Calculated properties

| Formula | Space group | System | Theory | Remark | Specific surface energy [J/m^2] |
|---|---|---|---|---|---|
| MgAgGa | Pnma | (101) surface | r²SCAN | perhaps lowered by a distortion | 0.9 |
| ZrCu6Ga6 | Immm | (100) surface | r²SCAN | - | 1.4 |
| La₃Ga₅O₁₂ (lanthanum gallium garnet) | C2, #5 | (111̄) slab | r²SCAN | - | 1.0 |
| (100) La₂YGa₃Al₂O₁₂ surface | I4₁/acd, #142 | - | r²SCAN | - | 1.4 |
| Ta6InSb | Pm-3 | (110) surface | GGA-PBEsol | - | 2.2 |
| (0001) Sn₂AsTe surface | R3̄m, #166 | - | r2SCAN+rVV10 | - | 0.4 |
| SrPbHg6Ti8O24 | R-3 | (10-10) surface | r²SCAN | - | 1.0 |
| ZnGa2SnN4 | I-4 | (112) surface | r²SCAN | may be polar | 1.9 |
| Si₂ON₂ (disilicon dinitride oxide) | Cmc2₁, #36 | (110) slab | r2SCAN+rVV10 | - | 2.2 |
| (111) RhAsSe surface | P2₁3, #198 | - | r2SCAN+D4 | may be polar | 1.7 |
| (011̄1) Mg₂HfZr₃N₆ surface | P3m1, #156 | - | r²SCAN | - | 1.8 |
| (001) KGeNbO₅ surface | Pnma, #62 | - | r2SCAN+rVV10 | - | 0.4 |
| (122) Cd₄Te₃Se surface | Pmm2, #25 | - | r2SCAN+rVV10 | - | 0.4 |
| GeSe (germanium selenide) | Cmc2₁, #36 | (130) slab | r2SCAN+D4 | - | 0.2 |
| (303̄2) AuZn₂ surface | P6̄2m, #189 | - | r²SCAN | - | 0.8 |
| (112̄1) RhSn surface | P6̄2m, #189 | - | r²SCAN | - | 1.5 |